Calculated properties

- YAg(100)/cubic PbTiO3(100) stack: r2SCAN+rVV10 with HSE06 band edges (remark: this method failed a lab check: a barrier's change between two metals on one substrate) Φ_Bn -0.0716 eV, Φ_Bp 2.78 eV
- Re(0001)/LaAlO3(11−20): r2SCAN+rVV10 with HSE06 band edges Φ_Bn 1.49 eV
- Mg(0001)/MgGeAs2(110) stack: r2SCAN+rVV10 with HSE06 band edges (remark: this method failed a lab check: a barrier's change between two metals on one substrate) Φ_Bn 0.580 eV, Φ_Bp 0.933 eV
- Eu on SiGe(110): r2SCAN with HSE06 band edges Φ_Bn 0.653 eV, Φ_Bp 0.382 eV